First-principles data

r2SCAN meta-GGA predicts that a-Fe75.8Nb2Ag0.2B22 (remark: a learned potential made the glass) has a cv (harmonic, 100 K) of 0.225 J g⁻¹ K⁻¹, a cv (harmonic, 150 K) of 0.327 J g⁻¹ K⁻¹, a cv (harmonic, 200 K) of 0.389 J g⁻¹ K⁻¹, a cv (harmonic, 250 K) of 0.429 J g⁻¹ K⁻¹, a cv (harmonic, 300 K) of 0.455 J g⁻¹ K⁻¹ and a cv (harmonic, 400 K) of 0.486 J g⁻¹ K⁻¹.